At the transition-state theory on optB88-vdW//r2SCAN+rVV10 level, the reaction N-H* + HfCl4 → N-HfCl3* + HCl at a full inhibitor layer of butyltrihydroxysilane (bound by Si(nBu)(OH)3 + NH2* → SiC4H11O3* + NH3; 3.4 per nm²) on a-Si3N4 with an areal density of 4.3 per nm² for NH2 and 4.3 per nm² for NH (1.16 nm² supercell, gas pressure 10 Pa) (remark: not checked against measurements; an unconfirmed saddle; its edge-sharing tetrahedra may be unusually reactive; one patch of a glass that a learned potential made; the separated products may be too high; the slab has a lower form; with estimated vibrations) shows a log10 of net reaction events per site per second at 150 °C, disregarding competing reactions of -17.9, a log10 of net reaction events per site per second at 250 °C, disregarding competing reactions of -14.8 and a log10 of net reaction events per site per second at 350 °C, disregarding competing reactions of -12.7. According to transition-state theory on HSE06-D3(BJ)//r2SCAN+rVV10, the reaction [C4H6O2]H* + RuO4 → [C4H6O2]ORuO2(OH)* at a full inhibitor layer of butanoic acid (bound by nPrCOOH + OH* → C4H7O2* + H2O; 0.7 per nm²) on amorphous SiO2 with a methylated surface, used as a model of SiOCH, having 2.8 Si-CH3 and 1.4 OH per square nanometer (1.45 nm² supercell, gas pressure 10 Pa) (remark: not checked against measurements; its electronic state is in doubt; one patch of a glass that a learned potential made; the product can fall back, so it assumes a further step that takes 1 s; the slab may have a lower form; with estimated vibrations) has a log10 of net reaction events per site per second at 150 °C, disregarding competing reactions of -5.3, a log10 of net reaction events per site per second at 250 °C, disregarding competing reactions of -4.1 and a log10 of net reaction events per site per second at 350 °C, disregarding competing reactions of -3.3. According to transition-state theory on r2SCAN+rVV10, the reaction Ru(tmm)(CO)3 → C7H5O3Ru* + H* (by C-H scission; Ru(tmm)(CO)3 = tricarbonyl(trimethylenemethane)ruthenium) at a full inhibitor layer of butylphosphonic acid (bound by BuPO3H2 → PC4H10O3* + ½ H2; 5.7 per nm²), less one molecule per cell, on bare (0001) face of ruthenium (1.57 nm² supercell, gas pressure 10 Pa) (remark: not checked against measurements; assumes that the H is carried off; from a constrained structure, not a true saddle; the reference layer relaxed to a lower form; the top may be a constrained point on the way into the layer; with estimated vibrations) has a log10 of net reaction events per site per second at 150 °C, disregarding competing reactions of -19.1, a log10 of net reaction events per site per second at 250 °C, disregarding competing reactions of -15.7 and a log10 of net reaction events per site per second at 350 °C, disregarding competing reactions of -13.3. According to transition-state theory on ωB97M-V//r2SCAN+rVV10, the reaction C2H5S* → C2H4 + S* + H* at a full inhibitor layer of ethanethiol (bound by EtSH + OH* → C2H5S* + H2O; 4.5 per nm²) on amorphous Al2O3 with 7.2 OH per nm² (1.11 nm² cell) (remark: r2SCAN+rVV10 missed its lab check on layers' densities and losses; one patch of a glass that a learned potential made; the slab has a lower form; with estimated vibrations) has a log10 of net reaction events per site per second at 150 °C, disregarding competing reactions of -16.5, a log10 of net reaction events per site per second at 250 °C, disregarding competing reactions of -10.8, a log10 of net reaction events per site per second at 350 °C, disregarding competing reactions of -6.9 and a log10 of net reaction events per site per second at 450 °C, disregarding competing reactions of -4.0.